Computed values

## In-Ga-O in the amorphous phase (In:Ga at. ratio 2:1), O atom (bonded to 2 In and 1 Ga at 1.83 to 2.20 Å), defect-free, quenched sample 1
r2SCAN with semicore states results
remark: such values missed their lab check; a learned potential made the glass
nuclear quadrupole coupling constant C_Q of ¹⁷O: 5.35 MHz

## silicon (100) (clean p(2×2) buckled-dimer starting surface, added fluorine coverage 13.5 nm⁻²), one impact of a neutral 25 eV Ar atom, incident along the normal, aimed at a point 0.1 Å from the highest Si atom, on a line that passes 1.30 Å from F 0.8 Å above the top and 1.50 Å from F 0.6 Å above the top, slab at 0 K
r2SCAN molecular dynamics results
remark: not checked against measurements; one trajectory, not a mean
rotational and vibrational kinetic energy of the SiF2 ejected from the front (as it comes clear): 0.66 eV

## atomic Zn incorporated interstitially in silicon-rich a-SiN:H ([H] = 13 at.%), charge 0, mean over cells' lowest sites
PBEsol on r2SCAN geometries results
remark: not checked against measurements; the glass is a bond-switching model
formation energy with μ_Zn = E(bulk Zn): 1.05 eV
incorporation energy relative to an isolated Zn atom: -0.53 eV

## gas-phase reaction AsH2(tBu) → AsH(tBu) + H
PBE0-D3(BJ) results
initial-state As-H bond length for the ligand that is lost: 1.522 Å
Wiberg-Mayer bond order to the leaving group (total): 0.98
inverse compliance constant of the breaking bond: 277 N/m
net charge on the dissociating ligand in the undissociated reactant from Bader analysis: -0.28 e
non-ZPE-corrected dissociation energy to fragments in their unrelaxed geometries: 318 kJ mol⁻¹

## amorphous In-Ga-Zn-O (In:Ga:Zn = 5:1:6), Zn atom (bonded to 4 O at 1.91 to 2.10 Å) (the lower in coupling of 2 such), defect-free, quenched sample 3
HSE06 on r2SCAN geometries results
remark: such values missed their lab check; a learned potential made the glass
⁶⁷Zn quadrupolar coupling constant C_Q: -22.6 MHz

## reaction Ir(MeCp)(chd)* + O* → Ir(cyclo[C(CH2)CHCHCHCH])(chd)* + OH* on Ir(211), chd: 1,3-cyclohexadiene
harmonic transition-state theory on RPBE//rev-vdW-DF2 results
base-10 logarithm of the per-site forward rate constant in s⁻¹ at 200 °C and unit coverages: -13.4
base-10 logarithm of the per-site forward rate constant in s⁻¹ at 300 °C and unit coverages: -8.9
base-10 logarithm of the per-site forward rate constant in s⁻¹ at 400 °C and unit coverages: -5.7

## a free-standing (210) film of 3 cation layers cut from antipolar orthorhombic (Pbca) ZrO2, indexed on a 10.1 × 5.3 × 5.1 Å cell, bare
PBEsol on r2SCAN+rVV10 geometries results
remark: not checked against measurements
energy of the parent bulk crystal relative to the bulk monoclinic (P21/c) phase: 41.0 meV per cation

## HZO [Pc, monoclinic], aluminum–silicon complex (Al_{Zr}–Si_{Hf}), polar orthorhombic phase, Hf and Zr in alternate (001) planes, charge -1, atom: O with 1 Si at 1.77 Å, 1 Zr at 2.10 Å and 1 Hf at 2.26 Å, 1.8 Å from the defect
r²SCAN results
O Bader charge q (ground state): -1.42 e
Δq_Bader(O) relative to the pristine bulk: -0.08 e

## hydroxylated monoclinic HfO2(-111), with 2.3 terminal OH and 2.3 bridging OH per nm², C atom (bonded to 3 H and Si; one of 3 alike) of intact adsorbed SiHMe3, coverage 0.76 per nm²
r2SCAN ΔSCF on r2SCAN+rVV10 geometries results
remark: its lab check passed, but had no case like this
C 1s core ionization energy (relative to the vacuum level of the surface with no adsorbate, calibrated using one experimental peak): 289.59 eV

## non-crystalline SiO₂ with 1 mol of OH per 6 mol of Si (simulation cell Si₃₆O₇₅H₆), reaction Si-OH + NH3 → Si-NH2 + H2O of one molecule with one Si-OH bond, at one 1.61 Å bond picked as typical, with the attacked Si bonded to 4 O, and the leaving O to 1 H and 1 Si at an angle of 125° to the bond, with the molecule beside it, before it reacts
r2SCAN+rVV10 results
remark: the glass is a bond-switching model
net Bader charge of the silicon atom under attack: 3.26 e
atoms-in-molecules (AIM) net charge of the leaving oxygen: -1.43 e
Bader charge on the N atom of the molecule: -1.32 e
q_Bader(transferred H): 0.46 e

## amorphous porous organosilicate (SiCOH) with a 2:3 molar ratio of methyl groups to silicon (Si₂₇C₁₈O₄₅H₅₄ structural model), one Kr atom, at one cell's lowest site, centred 3.13 Å from the nearest atom of the undisturbed glass, closest contact Kr to H 3.15 Å, at rest
r2SCAN+rVV10 results
remark: the glass is a bond-switching model
ω_harm of the guest (highest mode, fixed host): 30 cm^-1
2nd highest harmonic eigenfrequency of the guest with the glass immobilised: 20 cm^-1
3rd highest harmonic frequency from the guest-only partial Hessian: 20 cm^-1

## gaseous Ru(iPrCp), name: (isopropylcyclopentadienyl)ruthenium
B2GP-PLYP-D3(BJ)//ωB97X-D3(BJ) results
remark: not checked against measurements; a ground state's spin is unsure
adiabatic electron affinity (AEA): 0.53 eV
vertical detachment energy of the anion: 0.51 eV